Formula; Space group; System; Functional; Remark; Result
Ti4WCu3; P4/mmm; -; r²SCAN; -; K0 147 GPa
TaNiIr2; I-4m2; -; optB88-vdW; -; "DOS near EF (about ±0.2 eV) 1.199 states/eV per atom; Fermi-surface average of vF 2.061 10⁵ m/s"
PtCo2Cu3; P-6m2; -; HSE06; without LO-TO splitting; ω_max(Γ) 245 1/cm
FrLuSe2; P63/mmc; -; DD-r2SCANH; -; calculated Eg (direct) 3.455 eV
CaZnAsCl; R-3m; -; LDA; -; "C13 31.55 GPa; C33 45.21 GPa; C44 22.54 GPa; Poisson's ratio (Voigt–Reuss–Hill average) 0.272"
LaAg4In2; I4/mmm; -; r2SCAN+SOC; -; DOS near EF (about ±0.2 eV) 0.369 states/eV per atom
Hf2NiSi2; Immm; -; r²SCAN; without LO-TO splitting; ω_max(Γ) 399 1/cm
Li2H6PtO6; P-3; -1.5% biaxial strain in the (0001) plane; GW (G0W0@HSE06); -; calculated Eg (direct) 6.153 eV
AgAlSeS; I212121; -; PBEsol; -; "highest phonon frequency at q = 0 for the cell used in the calculation 419.7 1/cm; ΔE_mix vs. I-42d AgAlSe2 and I-42d AgAlS2 4.929 meV atom⁻¹"
InAl2NP2; Imm2; -; PBEsol; -; electron effective mass 0.16 m₀
KHClI; Pm; P = 4 GPa; PBEsol; -; "min. optical phonon freq. at Γ (imag. as negative) 55.86 1/cm; direction-averaged optical dielectric constant 3.595; static refractive index n(0) averaged over directions 1.896"
MgPd2Ga; P4/mmm; -; PET-OMat-S (machine-learned potential); -; "GH 29.97 GPa; aggregate Young's modulus Y (VRH) 82.87 GPa; C11 161.2 GPa; C12 74.71 GPa; C13 113.8 GPa; C33 131.1 GPa"
NaCl-type GaSb; -; -; vdW-DF-C09; -; average volume per atom 24.1 Å^3/atom
CsMg4PAs2; P4/mmm; (100)-plane biaxial strain: -1%; LDA; -; "energy difference ΔE with respect to the unstrained lattice 1.236 meV atom⁻¹; average in-plane normal stress (+ tensile, − compressive) -0.794 GPa"
Nb3Au2; I4/mmm; -; r²SCAN; -; min. optical phonon freq. at Γ (imag. as negative) 91.92 1/cm
WTi5C3N3; P4mm; -; PET-MAD-S 1.6 (machine-learned potential); -; heat of formation -1.30 eV/atom
Cd4Zn3S5Te2; R3m; (0001)-plane biaxial strain: +0.5%; r²SCAN; without LO-TO splitting; ω_max(Γ) 326 1/cm
BaSrAlGe; Amm2; -; PET-OMat-S (machine-learned potential); without LO-TO splitting; ω_max(Γ) 247 1/cm
HPbSeCl; C2/m; (001)-plane biaxial strain: +1.5%; HSE06; -; calculated Eg (direct) 2.547 eV
InAlZn2; P4/mmm; -; r²SCAN; -; calculated bandgap 0.00 eV
Hf6Nb2VIn3; Cmmm; -; HSE06; doubtful; average volume per atom 20.8 Å^3/atom
ZrTiV2O8; P1; -; HSE06; -; "maximum atom-resolved spin moment 0.831 μ_B; ΔE_mix vs. Pc ZrVO4 and Pc TiVO4 10.72 meV atom⁻¹"
HfZrSnSe6; P312; (0001)-plane biaxial strain: -1.5%; r2SCAN+D3(BJ); -; min. optical phonon freq. at Γ (imag. as negative) 43.45 1/cm
Be2Zn2S3Se; Pm; -; HSE06; -; calculated bandgap 3.67 eV